Simulation summary

[r2SCAN+rVV10, averaged at 300 K] trigonal RbK2ScV2O8 [P-3m1]: avg. mh* = 2.92 m_0
[r2SCAN+rVV10, averaged at 300 K] orthorhombic calcium scandate (CaSc2O4) [Pnma]: avg. mh* = 2.20 m_0